First-principles data

The reaction Ru(EtCp)2 → C14H17Ru* + H* (by C-H scission; Ru(EtCp)2 = bis(ethylcyclopentadienyl)ruthenium) at a full inhibitor layer of hexamethyldisilazane (bound by SiMe3(NHSiMe3) → Si2C6H18N* + ½ H2; 1.9 per nm²), less one molecule per cell, on bare (0001) face of ruthenium (1.57 nm² cell) was studied in rev-vdW-DF2//r2SCAN+rVV10 (remark: not checked against measurements; other bonds change too), where its final-state energy with products adsorbed, relative to reactants at infinite separation equals -1.53 eV.

Within r2SCAN+rVV10, barium-doped HfO$_{2}$ in the polar Pca2_1 phase, Ba on 3.12% of cation sites with compensating V_O on 1.56% of O sites ((111) film at 0% biaxial strain, one quasi-random Hf31BaO63 cell, uniform polarization reversal with the polar and spacer layers swapping roles) (remark: not checked against measurements) is found to have a ΔE(reversed − initial), same dopant site occupancy of 31.5 meV per formula unit, a spontaneous polarization P$_{s}$ (half the switched charge along c) of 49.7 μC/cm² and an out-of-plane component of the spontaneous polarization (P$_{s}$) of 28.9 μC/cm².

Within HSE06-D3(BJ)//r2SCAN+rVV10, the reaction Cl* + H* → HCl(g) (recombinative desorption; both atoms leave one Si atom) with both atoms from the first of two neighbouring top atoms that aren't dimerised (SiH-Cl and GeH-H) on H-terminated Si(001)-(2×1) except at the reaction site (2.36 nm² cell) (remark: not checked against measurements) is found to have an energy change of reaction, final state = separated products of 2.33 eV, a ΔE(ads. products), pre-desorption reaction energy of 2.03 eV and a desorption energy of the volatile product of 0.30 eV.

Within DFT (r2SCAN), N_O in amorphous In-Ga oxide (In:Ga = 3:1) (at an O site originally bonded to Ga at 1.81 Å, Ga at 1.99 Å, In at 2.10 Å) (remark: a learned potential made the glass; not checked against measurements, and a related check on crystals missed; one site in one model; includes a lasting rearrangement of the glass) is found to have a (−1/+1) CTL above the VBM of 1.16 eV.

Within DFT (r2SCAN), an O atom (bonded to 1 In and 3 Zn; 3.35 Å from the defect) at interstitial H (charge +1; as a hydroxyl; nearest metals Zn at 2.6 Å, In at 2.8 Å, Zn at 2.8 Å, In at 2.9 Å and Ga at 3.0 Å) in amorphous 5:1:3 indium-gallium-zinc oxide (remark: such values missed their lab check; a learned potential made the glass; includes a lasting rearrangement of the glass) is found to have a C_Q(¹⁷O) of 2.01 MHz and a quadrupolar asymmetry of 0.87.

O$_{2}$ on clean Si$_{0.5}$Ge$_{0.5}$(100), p(2×2) reconstruction with asymmetric (buckled) dimers (coverage 0.82 per nm², intact) was studied in ωB97M-V//r2SCAN+rVV10 (remark: the same calculation in r2SCAN+rVV10 missed its lab check; one random arrangement of the alloy; at best metastable, as a reacted form is lower in r2SCAN+rVV10), where its adsorption energy E$_{ads}$ (negative = exothermic) equals -2.61 eV.

Within DFT (r2SCAN), an O atom (bonded to 3 In and 1 Zn; 3.56 Å from the defect) at interstitial H (charge -1; as a hydroxyl; nearest metals In at 2.6 Å, In at 2.6 Å, Ga at 2.7 Å, Zn at 2.8 Å and In at 3.1 Å) in amorphous 3:1:2 indium-gallium-zinc oxide (remark: such values missed their lab check; a learned potential made the glass; it may ionize in a larger cell; metals trap two of the electrons, and in HSE06 such forms are almost never as stable as charge +1) is found to have a C_Q(¹⁷O) of 2.34 MHz and a quadrupolar asymmetry of 0.39.

Within HSE06 on r2SCAN geometries, a Zn atom (neighbours O at 1.94, 1.95, 1.98 and 2.11 Å; H at 1.90 Å; nearest metal Zn at 2.69 Å; 1.9 Å from the defect) at interstitial H (charge 0; as H on metal; nearest metals Zn at 1.7 Å, Zn at 1.9 Å, Ga at 3.1 Å, Zn at 3.4 Å and Ga at 3.6 Å) in Ga-Zn-O in the amorphous phase (Ga:Zn at. ratio 1:1) (remark: a learned potential made the glass; the structure isn't a minimum in HSE06; this form is never the stable one in HSE06) is found to have an atomic s spin population ρ$_{s}$ in the PAW sphere of -0.011 electrons, a p-orbital spin population in the atom's PAW sphere of -0.010 electrons and a d spin density integrated over the atom's PAW sphere of 0.049 electrons.

WCl6 adsorbed on amorphous HfO2 with 6.7 OH per nm² (coverage 0.84 per nm², intact) was studied in r2SCAN+rVV10 (remark: not checked against measurements; one small patch, and a learned potential made the glass; at best metastable, as a reacted form is lower in r2SCAN+rVV10; a bond of the surface opens), where its adsorption energy E$_{ads}$ (negative = exothermic) equals -1.36 eV.

Within DFT (r2SCAN), an O atom (of a hydroxyl; neighbours Ga at 1.95 Å (which has 4 O), In at 2.29 Å (6 O); H at 0.974 Å; 0.97 Å from the defect) at interstitial H (charge -1; as a hydroxyl; nearest metals Ga at 2.4 Å, In at 2.5 Å, Zn at 2.6 Å, In at 2.7 Å and Zn at 2.7 Å) in InGaZnO$_{4}$ (amorphous, quench rate = 270 K/ps) (remark: not checked against measurements; a learned potential made the glass; it may ionize in a larger cell; metals trap two of the electrons, and in HSE06 such forms are almost never as stable as charge +1; includes a lasting rearrangement of the glass; without the cell's charged background, about 0.2 eV higher per unit of positive charge; with the core hole its sign may differ) is found to have a ΔE$_{B}$(O 1s, initial state) with respect to the pristine-film O average of 1.11 eV and an initial-state chemical shift of the O 1s XPS binding energy from the same atom's defect-free value of 1.39 eV.

rock salt AlN with Er on 50% of the cation sites (stress-free, one quasi-random Al24Er24N48 cell) was studied in r2SCAN+rVV10 (remark: the same calculation in HSE06 missed its lab check; 4f levels left out), where its theoretical E$_{g}$ (counting any defect levels) equals 1.63 eV.

B interstitial migration in rock-salt ZrN (path: the lowest for long-range travel) was studied in RPBE (remark: a rival form or path lies close; not checked against measurements), where its ΔP$_{min}$, lowest principal value of the transition-state elastic dipole tensor less the orientational average of the ground-state one (P > 0 for expansion) equals -10.0 eV, its ΔP$_{2}$ (ΔP$_{1}$ ≤ ΔP$_{2}$ ≤ ΔP$_{3}$), principal values of the saddle-point elastic dipole minus the orientation-averaged ground-state dipole, positive = expansive equals -0.6 eV and its max. principal value of the migration dipole tensor, transition state minus orientational average of the ground state (> 0 for expansion) equals 9.9 eV.

Within r2SCAN molecular dynamics, one impact of a neutral 15 eV He atom on uncovered W(100) substrate (incident along the normal, on a line that passes 0.70 Å from W at the top and 1.57 Å from W 1.5 Å below the top, slab at 0 K, depths below the host's highest atom, negative above it) (remark: one trajectory, not a mean) is found to have an instantaneous penetration depth of the projectile at 16.6 fs of -0.85 angstrom, an instantaneous penetration depth of the projectile at 24.4 fs of -1.26 angstrom, an instantaneous penetration depth of the projectile at 32 fs of -1.86 angstrom, an instantaneous penetration depth of the projectile at 42 fs of -2.77 angstrom and an instantaneous penetration depth of the projectile at 49.4 fs of -3.49 angstrom.

Within RPBE//r2SCAN+rVV10, the reaction Br(g) → Br(surface) on initially bare Ge(100), with buckled dimers (p(2×2)), after adsorbing 3.1 Br per nm² (1.28 nm² cell) (remark: r2SCAN+rVV10 missed its lab check on metals) is found to have a mean differential reaction energy over the range from zero to this coverage of -2.63 eV.

the gas-phase reaction SiMe2(OMe)2 + NH3 → SiMe(NH2)(OMe)2 + CH4 was studied in ωB97M(2)//PBE0-D3(BJ), where its enthalpy change of the reaction at 298 K equals -65.8 kJ mol⁻¹.

polar orthorhombic (Pca21) ZrO2 with Se on 6.25% of the anion sites (stress-free, Zr32O60Se4 cell) was studied in DFT (LDA), where its average low-frequency dielectric constant at constant strain equals 27.4, its ε$_{a}$ at fixed strain (static, long axis) equals 24.0, its static dielectric constant along b at fixed strain equals 26.8 and its ε$_{33}$^S (static, polar axis c) equals 31.4.

A Pt-for-Si substitution in 4H-SiC (on the 2b site with 4 C neighbours at a mean 1.89 Å) was studied in DFT (r2SCAN) (remark: the spin is unsure), where its Pt local moment for q = 0 (PAW sphere) equals 0.63 μB, its Pt local moment for q = -1 (PAW sphere) equals 0.98 μB and its Pt local moment for q = -2 (PAW sphere) equals 0.69 μB.

Si$_{3}$H$_{8}$* → SiH$_{3}$SiHSiH$_{3}$* + H* on Si-terminated tetragonal MoSi$_{2}$(112) with 16.9 preadsorbed Si atoms/nm² (1.24 nm² cell) was studied in optB88-vdW//rev-vdW-DF2 (remark: the same calculation in rev-vdW-DF2 missed its lab check on clean surfaces' barriers; the surface itself rearranges; the layer rearranges into a lower form than its reference; the layer has a lower arrangement that the search missed; counts from the reactant's rearranged layer), where its transition-state energy relative to the adsorbed reactant equals 0.41 eV and its E$_{a}$,rev (from separately adsorbed products) equals 1.78 eV.

Within RPBE//rev-vdW-DF2, Ti$_{7}$O$_{13}$ (P$\bar{1}$, No. 2) (remark: has imaginary modes; open d shells are described poorly without a U; a lower electronic state may exist; only collinear orders in a small cell were searched) is found to have a net moment m per formula unit of 1.15 μB and a maximum on-site magnetic moment of 0.30 μB.

Within HSE06-D3//r2SCAN+rVV10, SiCl4 adsorbed on AlN(10-10), with one F on each top Al and one H on each top N (coverage 1.08 per nm², intact) (remark: not checked against measurements) is found to have an adsorption energy E$_{ads}$ (negative = exothermic) of -0.55 eV.

Within ωB97X-D3(BJ), an intermediate of the gas-phase ligand exchange AlCl3 + Al(N(CH3)2)3 → Al(N(CH3)2)Cl2 + Al(N(CH3)2)2Cl (singlet, with both the old and the new bonds) is found to have an entropy difference ΔS vs. free reactants (298 K, 1 bar) of -181.1 J/(mol K) and a Σq_Hirshfeld (atoms of reactant 1) of -0.08 e.

A Zr interstitial defect in hexagonal La$_{2}$O$_{3}$ (in the lowest form on its migration path) was studied in hybrid DFT (HSE06) (remark: not checked against measurements), where its relaxation volume at charge +4, Fermi level at the top of the valence band equals 40.2 Å³ and its trace of the relaxation volume tensor for q = +4, E$_{F}$ at the CBM equals 43.5 Å³.

The etch step (*O)2SiF2 + COF2(g) → (*O)SiF3 + *OCOF (COF2 breaking the Si-O back bond) on α-quartz SiO$_{2}$(0001) slab terminated with 9.7 fluorine atoms per nm² (1.44 nm² cell) was studied in RPBE//r2SCAN+rVV10 (remark: not checked against measurements), where its reactant adsorption energy (negative if bound) equals 0.11 eV, its reaction energy ΔE$_{r}$ (product relative to isolated reactants) equals 1.49 eV and its energy change on forming the product from the separated reactants at the most favourable site identified equals 1.45 eV.

A Mo-for-Ge substitution in tetragonal GeO$_{2}$ (in its lowest form at each charge) was studied in hybrid DFT (HSE06) (remark: the supercell may bias an open shell's anisotropy; not checked against measurements), where its min eig(P$_{ij}$), elastic dipole tensor, q = +1, E$_{F}$ − E$_{VBM}$ = 0 (positive for expansion) equals 6.6 eV, its intermediate principal value of the elastic dipole tensor (positive = expansive) for charge state +1, Fermi level at the VBM equals 6.8 eV and its P$_{max}$(q = +1, E$_{F}$ = E$_{VBM}$), largest eigenvalue of the elastic dipole tensor (positive = expansion) equals 13.9 eV.

Within PBEsol + Boltzmann transport, body-centred cubic molybdenum (100) surface carrying one ruthenium adatom per surface cell (159 Å² surface cell) (remark: the same calculation in r2SCAN missed its lab check; the bare face reconstructs in this cell) is found to have a surface diffuseness 1 − p (0 = fully specular) of 0.738, a surface-scattering contribution to the resistivity–thickness product per surface, thick-film limit of 9.04 μΩ cm nm, a diffuse scattering cross-section per defect, σ$_{diff}$ of 18.3 Å² and an increase in ρt over the clean surface, normalized to 1 defect per nm² of 2.24 μΩ cm nm.

Within hybrid DFT (HSE06), interstitial O next to interstitial O in β-Si3N4 (P63/m) (charge -1, spin 1/2, about C1 symmetry, nucleus: Si with 4 N at 1.72 to 1.75 Å, 2.65 Å from the atom with the most spin) is found to have an atomic spin population (Voronoi partitioning) of 0.017 electrons, a s contribution to the site's PAW-sphere spin magnetisation of 0.006 electrons, a p-orbital spin population in the atom's PAW sphere of 0.011 electrons and a d-projected spin magnetization within the atom's PAW sphere of 0.003 electrons.

Within RPBE-D3//r2SCAN+rVV10, acetic acid adsorbed on hydroxylated β-Ga2O3(010), with 5.8 terminal OH and 5.8 bridging OH per nm² (coverage 0.73 per nm², intact) (remark: not checked against measurements) is found to have an adsorption energy E$_{ads}$ (negative = exothermic) of -1.13 eV.

Within LAK ΔSCF on r2SCAN geometries, a Zn atom (with a share of the trapped electrons; neighbours O at 1.96, 2.01 and 2.10 Å; nearest metal In at 2.75 Å; 1.94 Å from the defect) at an O vacancy holding one H (charge -1; as H on metal; the missing O was bonded to 2 In and 2 Zn; nearest metals In at 1.7 Å, Zn at 1.9 Å, Zn at 2.0 Å, Zn at 2.6 Å and Zn at 3.3 Å) in amorphous 1:1:2 indium-gallium-zinc oxide (remark: not checked against measurements; a learned potential made the glass; it may ionize in a larger cell; metals trap two of the electrons, and in HSE06 such forms are almost never as stable as charge +1; includes a lasting rearrangement of the glass; without the cell's charged background, about 0.2 eV higher per unit of positive charge) is found to have a core-electron binding energy shift ΔCEBE of Zn 2p from the Zn mean in the defect-free film of -0.28 eV.

Within DFT (r2SCAN), an additional antimony atom in the amorphous Al$_{2}$O$_{3}$ matrix (charge +1, mean over cells) (remark: not checked against measurements; a learned potential made the glass; a lower path may be missing) is found to have a diffusion barrier for 10 Å of travel starting at the global-minimum site of 4.65 eV.

Within DFT (r2SCAN), a Co-for-C substitution in NbC (Fm$\bar{3}$m, No. 225) is found to have a partial charge on cobalt from Bader analysis of -1.18 e, a local magnetic moment on Co of 0.0 μB, a relaxation volume of 6.4 Å³ and a closest Co-Nb contact of 2.36 angstrom.

Si-doped InGaZnO$_{4}$ (R3m, 25% of Zn sites substituted, 3.1×10²¹ cm⁻³) (crystal with Ga and Zn in separate layers, periodic array of neutral dopants, at the undoped r2SCAN lattice, site symmetry 3m) was studied in DFT (r2SCAN) (remark: not checked against measurements), where its average distance from Si to its nearest neighbors equals 1.657 angstrom, its length of the shortest bond to silicon equals 1.657 angstrom, its max. Si NN distance equals 1.659 angstrom, its distance of Si from the ideal lattice position equals 0.08 angstrom and its mean bond distance between the atom to be replaced and its first neighbours in the perfect host crystal equals 1.987 angstrom.

Within hybrid DFT (HSE06), a Cu-for-Al substitution in alpha-Al$_{2}$O$_{3}$ (charge +1, spin 1/2, about C1 symmetry, nucleus: O with 3 Al at 1.87 to 1.99 Å and 1 Cu at 1.96 Å, 1.96 Å from the atom with the most spin) is found to have a ¹⁷O principal hyperfine coupling constant (smallest in magnitude) of -11.7 MHz, a ¹⁷O A-tensor eigenvalue of intermediate magnitude of -11.9 MHz, a ¹⁷O A-tensor eigenvalue of largest magnitude of -75.1 MHz and a core contribution to the ¹⁷O Fermi contact term of 16.9 MHz.